{"compound": "thallium molybdenum telluride (TlMo3Te3)", "space_group": "P63/m", "method": "r2SCAN + SOC", "remark": "The undoped crystal's own electrons and holes change the coefficient by 10 μV/K or more up to 10²⁰ per cm³ at 300 K, up to 10²⁰ at 600 K and up to 10²⁰ at 900 K, and the second set's often at heavier doping and lower temperature too. Those values, of which some even have their sign reversed, hang on the overlap, and on giving electrons and holes the same relaxation time. r2SCAN can close a real gap. HSE06 gives these bands no gap", "undoped Seebeck coefficient at room temperature in the density-of-states scattering model [μV/K]": 28, "undoped Seebeck coefficient at 600 K in the density-of-states scattering model [μV/K]": 20, "undoped Seebeck coefficient at 900 K in the density-of-states scattering model [μV/K]": 19}
{"compound": "CoFeGe2O6", "space_group": "C2/c", "method": "r2SCAN+U", "mean vibrational wavenumber of the Co sublattice [cm^-1]": 198, "mean vibrational wavenumber of the Fe sublattice [cm^-1]": 211, "mean vibrational wavenumber of the Ge sublattice [cm^-1]": 294, "mean vibrational wavenumber of the O sublattice [cm^-1]": 469}
{"compound": "lead erbium copper selenide (PbErCuSe3)", "space_group": "Pnma", "method": "r2SCAN", "root mean square displacement (RMSD) of Pb along the crystallographic a axis at 298 K [Å]": 0.198, "b-axis RMS displacement of Pb at 298 K [Å]": 0.179, "root mean square atomic displacement (Pb, ∥ c, 298 K) [Å]": 0.152, "root mean square displacement (RMSD) of Er along the crystallographic a axis at 298 K [Å]": 0.096, "b-axis RMS displacement of Er at 298 K [Å]": 0.086, "root mean square atomic displacement (Er, ∥ c, 298 K) [Å]": 0.108}
{"compound": "CaCoP2O7", "space_group": "P-1", "method": "r2SCAN+U", "mean vibrational wavenumber of the Ca sublattice [cm^-1]": 198, "mean vibrational wavenumber of the Co sublattice [cm^-1]": 186, "mean vibrational wavenumber of the P sublattice [cm^-1]": 646, "mean vibrational wavenumber of the O sublattice [cm^-1]": 521}